First-principles data

At the r2SCAN+rVV10 level, P-62m TaN(10-11) on R-3m Ti5Al2C3(0001) shows a work of separation per unit area of 4.06 J m⁻², a shortest film–substrate distance of 1.92 Å and a ΔΦ (TaN relative to Ti₅Al₂C₃) of -0.860 eV.

According to r2SCAN+rVV10, tetragonal silver hexafluorotantalate (001) covered by cubic rubidium hexachlorotellurate (100) has a work of separation per unit area of 0.432 J m⁻², a shortest film–substrate distance of 2.40 Å and an interfacial dipole of -0.461 eV.

According to r2SCAN+rVV10, hexagonal CaIn₂P₂(0001) covered by cubic cesium bromide (110) has a work of separation per unit area of 0.377 J m⁻², a shortest film–substrate distance of 2.75 Å and an interfacial dipole of -2.35 eV.

According to r2SCAN+rVV10, cubic copper(I) chloride (100) covered by cubic zirconia(110), lattice match 2 has a work of separation per unit area of 0.711 J m⁻², a shortest film–substrate distance of 1.87 Å and an interfacial dipole of -2.14 eV.

At the r2SCAN+rVV10 level, hexagonal Pd₂Ge(10-10) covered by bcc lithium(100) shows a work of separation per unit area of 2.32 J m⁻², a shortest film–substrate distance of 2.49 Å and a ΔΦ (Li relative to Pd₂Ge) of -1.58 eV.

At the r2SCAN+rVV10 level, Fm-3m Pd(100) on P63cm YInO3(10-10) (remark: this method failed a lab check: work of separation) shows a work of separation per unit area of 1.62 J m⁻².

According to r2SCAN+rVV10, monoclinic bismuth scandate (010) covered by tetragonal BST50(100) [perovskite (110)] has a work of separation per unit area of 2.02 J m⁻² and a shortest film–substrate distance of 1.90 Å.

At the r2SCAN+rVV10 level, R-3m KNdTe2(10-14) on P-4m2 InGaSb2(100) [zincblende (110)] shows a work of separation per unit area of 0.476 J m⁻², a shortest film–substrate distance of 2.98 Å and an interfacial dipole of -0.662 eV.

At the r2SCAN+rVV10 level, orthorhombic strontium stannate (010) covered by cubic yttrium phosphide (100) (remark: this method failed a lab check: work of separation) shows a work of separation per unit area of 2.45 J m⁻².

According to r2SCAN+rVV10, L-Mg₂NF(001) covered by hexagonal titanium(0001), lattice match 3 (remark: this method failed a lab check: work of separation) has a work of separation per unit area of 1.82 J m⁻².

At the r2SCAN+rVV10 level, rhombohedral SrZrN₂(10-14) covered by cubic lithium sulfide (110) shows a work of separation per unit area of 0.605 J m⁻², a shortest film–substrate distance of 2.00 Å and an interfacial dipole of 0.911 eV.

According to r2SCAN+rVV10, orthorhombic hafnium monosilicide (001) covered by cubic ZrIr₃(100) has a work of separation per unit area of 5.31 J m⁻², a shortest film–substrate distance of 2.29 Å and a ΔΦ (ZrIr₃ relative to HfSi) of 1.30 eV.